Calculated properties

ferroelectric lithium tantalate(11-20) surface, 7.7-Å-thick slab by DFT (LDA) -> electron affinity 4.31 eV
WNbSe4 in No. 6 by PBE+D3(BJ) -> lattice constant a 5.816 Å, lattice constant b 3.358 Å, lattice constant c 6.508 Å, density 8.115 g/cm³, mean distance to the nearest neighbour 2.547 Å, mean distance from Se to its 3 nearest neighbours 2.563 Å
Nb3HfC4 in No. 166, Zr on the Hf site (Zr(Hf)), substitution level 1/4 by MACE-MPA-0 (machine-learned potential) -> substitution energy 0.30 eV
PbSnSSe in R3m, (11-20) surface, 8.4 Å film by DFT (LDA) -> ionization potential 4.59 eV
MoZrS4 in No. 187, Cl on the S site (Cl(S)) (next to 3 Zr), substitution level 1/16 by DFT (LDA) (remark: doubtful) -> density of states within about 0.4 eV of the Fermi level 0.274 states/eV per atom
InScSi2O7 in No. 5, N on the O site (N(O)) (site 3 of 4), 7.14% N substitution by DFT-PBEsol -> lattice constant a 6.598 Å, lattice constant b 8.606 Å, lattice constant c 4.747 Å, mean distance from the doped site to its 2 nearest neighbours 1.679 Å, change in volume per atom 0.895 %
MgCdZn2O4 in Cm by MACE-MPA-0 (machine-learned potential) -> bulk modulus 106 GPa
HfNb3Ti2C6 in C2/m, (100) surface, 19.9 Å film by AM05 -> theoretical band gap 0.00 eV
Pt7TiSi8 in No. 6, neutral Si vacancy (V(Si)) (site 2 of 8), 32-atom supercell, elemental reference states by SevenNet-l3i5 (machine-learned potential) -> defect formation energy 0.80 eV
AlInPSb(11-20) surface in No. 156, 4.3-Å-thick slab by PET-OMat-S (machine-learned potential) -> surface energy 0.27 J/m²
sodium indate (NaInO2) in No. 166, (10-10) face, 5.7-Å-thick slab by DFT-PBE -> electron affinity 5.05 eV
potassium chloride (KCl), (001) face, 15.6-Å-thick slab by SevenNet-l3i5 (machine-learned potential) -> surface energy 0.11 J/m² [experiment: surface energy = 0.11 J/m² (single crystal, (001) face, 298 K, in air, cleavage)]
GaAlNP in P3m1, (11-20) surface, 5.3 Å film by PBE+D4 (remark: doubtful: it includes the strain energy of another functional's geometry) -> surface energy 0.99 J/m²
GaInSSe in No. 160 by PET-OMAD-S+D3(BJ) (machine-learned potential) (remark: without LO-TO splitting) -> top optical phonon 301 cm⁻¹
zinc silicon nitride (ZnSiN2) in No. 156 by GLLB-SC -> theoretical band gap 1.94 eV
ruthenium aluminide (RuAl) in No. 123, biaxially strained by +3% in the (001) plane by DFT-PBE -> density of states within about 0.4 eV of the Fermi level 0.784 states/eV per atom